Calculated properties

* CsCrP2O7 (P21/c, no. 14): r2SCAN+U number of electrons in occupied 2p states per O atom 5.1, VBM-referenced center of mass of the occupied O 2p partial DOS -3.46 eV
* rhombohedral Y2Co17: r2SCAN number of electrons in occupied 4d states per Y atom 2.4, DOS-weighted average of E − EF over occupied Y 4d states -2.81 eV, number of electrons in occupied 3d states per Co atom 7.8, DOS-weighted average of E − EF over occupied Co 3d states -2.91 eV
* Sc3RuPt2 (P4/mmm, no. 123): r2SCAN number of electrons in occupied 3d states per Sc atom 1.8, DOS-weighted average of E − EF over occupied Sc 3d states -2.76 eV, number of electrons in occupied 4d states per Ru atom 7.5, DOS-weighted average of E − EF over occupied Ru 4d states -2.17 eV, number of electrons in occupied 5d states per Pt atom 9.0, DOS-weighted average of E − EF over occupied Pt 5d states -3.95 eV
* LaInTeO6 (P312, no. 149): r2SCAN number of electrons in occupied 5p states per In atom 0.7, VBM-referenced center of mass of the occupied In 5p partial DOS -2.87 eV, number of electrons in occupied 5s states per Te atom 0.7, VBM-referenced center of mass of the occupied Te 5s partial DOS -8.71 eV, number of electrons in occupied 5p states per Te atom 1.2, VBM-referenced center of mass of the occupied Te 5p partial DOS -4.73 eV